Calculated properties

* 4H-silicon carbide, P_Si–C_Si, kk configuration on Si sites, total magnetic moment 0 μ_B for q = +1 and 1 μ_B for q = 0: HSE06 + one-dimensional multiphonon theory (remark: one charge is never the lowest (negative U); from an extrapolated curve; other routes probably dominate; such values missed their lab check badly, and real capture can be far faster) direct multiphonon capture cross-section at 300 K (electron capture at charge +1) 2e-19 cm², direct multiphonon capture cross-section at 150 K (electron capture at charge +1) 4.1e-23 cm², direct multiphonon capture cross-section at 450 K (electron capture at charge +1) 6.2e-18 cm², direct multiphonon capture coefficient at 300 K (electron capture at charge +1) 3.9e-12 cm³/s, activation energy of the capture cross-section near 300 K (electron capture at charge +1) 0.26 eV
* monoclinic hafnia, Hᵢ–Sn_Hf, overall spin moment 0 μB when the defect charge is -1, 1 μB when it is -2, metastable arrangement when it is -2: HISS + one-dimensional multiphonon theory with HSE06 coupling (remark: one charge is never the lowest (negative U); the pair isn't bound at some charges; such values missed their lab check badly, and real capture can be far faster) direct multiphonon capture cross-section at 300 K (electron capture at charge -1) 9e-18 cm²
* cubic gallium(III) arsenide, Vac_As–C_As, N↑ − N↓ equivalent to 1 μB at q = -1 and 0 μB at q = -2: DD-r2SCAN + one-dimensional multiphonon theory with HSE06 coupling (remark: one charge is never the lowest (negative U); the pair isn't bound at some charges; one vibration describes it poorly; the carrier changes its orbital on the way; such values missed their lab check badly, and real capture can be far faster) direct multiphonon capture cross-section at 300 K (electron capture at charge -1) 1.4e-16 cm²
* diamond cubic silicon, Se_Si–Au_Si, N↑ − N↓ equivalent to 2 μB at q = +1 and 1 μB at q = 0: r2SCAN + one-dimensional multiphonon theory with HSE06 coupling (remark: the spin is unsure; the carrier changes its orbital on the way; from an extrapolated curve; other routes probably dominate; such values missed their lab check badly, and real capture can be far faster) direct multiphonon capture cross-section at 300 K (electron capture at charge +1) 1.5e-18 cm²